DFT results

At the r²SCAN+rVV10 level, the 119Sn Mössbauer spectrum of Sn2TeI2 [R-3m] shows a Sn isomer shift δ (vs. CaSnO3 or SnO2) of 3.82 mm/s, a QS(Sn) of -0.06 mm/s, a principal component of the electric field gradient at the tin site of 0.71 ×10²¹ V/m² and a η_Q(Sn) of 0.00.
At the r2SCAN level, the 119Sn Mössbauer spectrum of Ca2Pt2In3Sn [Cm] shows a Sn isomer shift δ (vs. CaSnO3 or SnO2) of 1.80 mm/s, a QS(Sn) of -0.91 mm/s, a principal component of the electric field gradient at the tin site of 10.8 ×10²¹ V/m² and a η_Q(Sn) of 0.29.
According to r2SCAN, the 119Sn Mössbauer spectrum of Sr2AgSn [P4/mmm] has a Sn isomer shift δ (vs. CaSnO3 or SnO2) of 2.13 mm/s, a QS(Sn) of -1.48 mm/s, a principal component of the electric field gradient at the tin site of 17.9 ×10²¹ V/m² and a η_Q(Sn) of 0.00.
At the r²SCAN+rVV10 level, the 119Sn Mössbauer spectrum of CsRbSnTeS2 [C2/m] shows a Sn isomer shift δ (vs. CaSnO3 or SnO2) of 1.45 mm/s, a QS(Sn) of 1.28 mm/s, a principal component of the electric field gradient at the tin site of -13.8 ×10²¹ V/m² and a η_Q(Sn) of 0.87.
According to r2SCAN, tin-119 Mössbauer spectra of hexagonal NdPtSn [P-62m, no. 189] has a Sn isomer shift δ (vs. CaSnO3 or SnO2) of 1.73 mm/s, a QS(Sn) of -0.65 mm/s, a principal component of the electric field gradient at the tin site of 7.71 ×10²¹ V/m² and a η_Q(Sn) of 0.29.
According to r²SCAN+rVV10, tin-119 Mössbauer spectra of orthorhombic AgCuSn2Se4 [Fmm2, no. 42] has a Sn isomer shift δ (vs. CaSnO3 or SnO2) of 2.63 mm/s, a QS(Sn) of 0.33 mm/s, a principal component of the electric field gradient at the tin site of -3.58 ×10²¹ V/m² and a η_Q(Sn) of 0.89.
According to r2SCAN, tin-119 Mössbauer spectra of trigonal Sr2NiSn6 [P-3m1, no. 164] has a Sn isomer shift δ (vs. CaSnO3 or SnO2) of 2.35 mm/s, a QS(Sn) of 0.80 mm/s, a principal component of the electric field gradient at the tin site of -9.23 ×10²¹ V/m² and a η_Q(Sn) of 0.51.
At the r2SCAN level, tin-119 Mössbauer spectra of monoclinic Sc2PdSn [P21/m, no. 11] shows a Sn isomer shift δ (vs. CaSnO3 or SnO2) of 1.78 mm/s, a QS(Sn) of -0.82 mm/s, a principal component of the electric field gradient at the tin site of 9.89 ×10²¹ V/m² and a η_Q(Sn) of 0.07.
At the r2SCAN level, tin-119 Mössbauer spectra of hexagonal Co3InSn2 [P6/mmm, no. 191] shows a Sn isomer shift δ (vs. CaSnO3 or SnO2) of 1.68 mm/s, a QS(Sn) of 1.72 mm/s, a principal component of the electric field gradient at the tin site of -20.6 ×10²¹ V/m² and a η_Q(Sn) of 0.17.
At the r2SCAN level, tin-119 Mössbauer spectra of monoclinic Ca2SnN [P21/m, no. 11] shows a Sn isomer shift δ (vs. CaSnO3 or SnO2) of 2.49 mm/s, a QS(Sn) of 2.02 mm/s, a principal component of the electric field gradient at the tin site of -23.2 ×10²¹ V/m² and a η_Q(Sn) of 0.56.
According to r2SCAN, tin-119 Mössbauer spectra of cubic BaSrAgSn [F-43m, no. 216] has a Sn isomer shift δ (vs. CaSnO3 or SnO2) of 2.09 mm/s and a QS(Sn) of 0.00 mm/s.
At the r2SCAN level, the 119Sn Mössbauer spectrum of NiSnSe [Pca21] shows a Sn isomer shift δ (vs. CaSnO3 or SnO2) of 2.26 mm/s, a QS(Sn) of -1.39 mm/s, a principal component of the electric field gradient at the tin site of 16.5 ×10²¹ V/m² and a η_Q(Sn) of 0.33.
At the r2SCAN level, the 119Sn Mössbauer spectrum of Pt6AlSn [P4/mmm] shows a Sn isomer shift δ (vs. CaSnO3 or SnO2) of 1.51 mm/s, a QS(Sn) of -0.23 mm/s, a principal component of the electric field gradient at the tin site of 2.83 ×10²¹ V/m² and a η_Q(Sn) of 0.00.
According to r2SCAN, tin-119 Mössbauer spectra of orthorhombic Pd14AuSn [Amm2, no. 38] has a Sn isomer shift δ (vs. CaSnO3 or SnO2) of 1.50 mm/s, a QS(Sn) of -0.43 mm/s, a principal component of the electric field gradient at the tin site of 5.15 ×10²¹ V/m² and a η_Q(Sn) of 0.10.
According to r2SCAN, tin-119 Mössbauer spectra of hexagonal SnNb3S6 [P6322, no. 182] has a Sn isomer shift δ (vs. CaSnO3 or SnO2) of 3.80 mm/s, a QS(Sn) of 0.14 mm/s, a principal component of the electric field gradient at the tin site of -1.74 ×10²¹ V/m² and a η_Q(Sn) of 0.00.
According to r2SCAN, tin-119 Mössbauer spectra of hexagonal YCuSn [P63/mmc, no. 194] has a Sn isomer shift δ (vs. CaSnO3 or SnO2) of 1.63 mm/s, a QS(Sn) of -0.25 mm/s, a principal component of the electric field gradient at the tin site of 3.02 ×10²¹ V/m² and a η_Q(Sn) of 0.00.
According to r2SCAN, the 119Sn Mössbauer spectrum of BaPdGaSn [R3m] has a Sn isomer shift δ (vs. CaSnO3 or SnO2) of 2.00 mm/s, a QS(Sn) of 0.28 mm/s, a principal component of the electric field gradient at the tin site of -3.33 ×10²¹ V/m² and a η_Q(Sn) of 0.00.
At the r2SCAN level, tin-119 Mössbauer spectra of monoclinic YCuSnSe3 [P21/m, no. 11] shows a Sn isomer shift δ (vs. CaSnO3 or SnO2) of 3.67 mm/s, a QS(Sn) of 0.51 mm/s, a principal component of the electric field gradient at the tin site of -5.99 ×10²¹ V/m² and a η_Q(Sn) of 0.39.
According to r²SCAN+rVV10, tin-119 Mössbauer spectra of monoclinic Ra4SnI4 [C2/m, no. 12] has a Sn isomer shift δ (vs. CaSnO3 or SnO2) of 1.94 mm/s, a QS(Sn) of -0.20 mm/s, a principal component of the electric field gradient at the tin site of 2.21 ×10²¹ V/m² and a η_Q(Sn) of 0.78.
According to r2SCAN, tin-119 Mössbauer spectra of orthorhombic Sr3Au3Sn2 [Cmcm, no. 63] has a Sn isomer shift δ (vs. CaSnO3 or SnO2) of 1.98 mm/s, a QS(Sn) of -0.59 mm/s, a principal component of the electric field gradient at the tin site of 6.52 ×10²¹ V/m² and a η_Q(Sn) of 0.76.
At the r2SCAN level, tin-119 Mössbauer spectra of rhombohedral Mg2CuAu4Sn [R-3m, no. 166] shows a Sn isomer shift δ (vs. CaSnO3 or SnO2) of 2.07 mm/s, a QS(Sn) of -0.41 mm/s, a principal component of the electric field gradient at the tin site of 4.91 ×10²¹ V/m² and a η_Q(Sn) of 0.00.
According to r2SCAN, the 119Sn Mössbauer spectrum of ZrPdSn [Pnma] has a Sn isomer shift δ (vs. CaSnO3 or SnO2) of 1.56 mm/s, a QS(Sn) of -0.66 mm/s, a principal component of the electric field gradient at the tin site of 7.88 ×10²¹ V/m² and a η_Q(Sn) of 0.12.
At the r2SCAN level, tin-119 Mössbauer spectra of tetragonal Pt9GaSn2 [P4/mmm, no. 123] shows a Sn isomer shift δ (vs. CaSnO3 or SnO2) of 1.44 mm/s, a QS(Sn) of -0.09 mm/s, a principal component of the electric field gradient at the tin site of 1.05 ×10²¹ V/m² and a η_Q(Sn) of 0.00.
At the r2SCAN level, tin-119 Mössbauer spectra of orthorhombic Y3Ir3In2Sn [Amm2, no. 38] shows a Sn isomer shift δ (vs. CaSnO3 or SnO2) of 1.62 mm/s, a QS(Sn) of -0.11 mm/s, a principal component of the electric field gradient at the tin site of 1.32 ×10²¹ V/m² and a η_Q(Sn) of 0.17.
At the r2SCAN level, the 119Sn Mössbauer spectrum of Zr2TiSn [P4/mmm] shows a Sn isomer shift δ (vs. CaSnO3 or SnO2) of 1.50 mm/s, a QS(Sn) of 0.18 mm/s, a principal component of the electric field gradient at the tin site of -2.15 ×10²¹ V/m² and a η_Q(Sn) of 0.00.
At the r2SCAN level, the 119Sn Mössbauer spectrum of Pd3Sn2P [Cmc21] shows a Sn isomer shift δ (vs. CaSnO3 or SnO2) of 2.22 mm/s, a QS(Sn) of -1.62 mm/s, a principal component of the electric field gradient at the tin site of 17.6 ×10²¹ V/m² and a η_Q(Sn) of 0.83.
At the r2SCAN level, tin-119 Mössbauer spectra of tetragonal Mg3Pd4Sn [I4/mmm, no. 139] shows a Sn isomer shift δ (vs. CaSnO3 or SnO2) of 1.41 mm/s and a QS(Sn) of -0.06 mm/s.
At the r2SCAN level, tin-119 Mössbauer spectra of orthorhombic Ir2SnGe [Pmmn, no. 59] shows a Sn isomer shift δ (vs. CaSnO3 or SnO2) of 1.57 mm/s, a QS(Sn) of -0.75 mm/s, a principal component of the electric field gradient at the tin site of 7.90 ×10²¹ V/m² and a η_Q(Sn) of 0.95.
At the r2SCAN level, the 119Sn Mössbauer spectrum of Sr2SnF8 [Cm] shows a Sn isomer shift δ (vs. CaSnO3 or SnO2) of -0.32 mm/s, a QS(Sn) of -1.05 mm/s, a principal component of the electric field gradient at the tin site of 12.7 ×10²¹ V/m² and a η_Q(Sn) of 0.10.
According to r²SCAN+rVV10, tin-119 Mössbauer spectra of tetragonal Cs2RbSn2I7 [I4/mmm, no. 139] has a Sn isomer shift δ (vs. CaSnO3 or SnO2) of 3.86 mm/s, a QS(Sn) of 0.06 mm/s, a principal component of the electric field gradient at the tin site of -0.68 ×10²¹ V/m² and a η_Q(Sn) of 0.00.
At the r2SCAN level, tin-119 Mössbauer spectra of orthorhombic TiSnBi [Fddd, no. 70] shows a Sn isomer shift δ (vs. CaSnO3 or SnO2) of 2.27 mm/s, a QS(Sn) of 2.22 mm/s, a principal component of the electric field gradient at the tin site of -25.8 ×10²¹ V/m² and a η_Q(Sn) of 0.49.
According to r2SCAN, tin-119 Mössbauer spectra of orthorhombic Y3Pt3In2Sn [Amm2, no. 38] has a Sn isomer shift δ (vs. CaSnO3 or SnO2) of 1.68 mm/s, a QS(Sn) of 0.65 mm/s, a principal component of the electric field gradient at the tin site of -7.77 ×10²¹ V/m² and a η_Q(Sn) of 0.29.